DFT results

PET-MAD-S 1.6+D3(BJ) (machine-learned potential) predicts that GaInO8V2 in No. 3 has a mixing energy relative to InVO4 and GaVO4 in the P2/c structure of 13.90 meV atom⁻¹.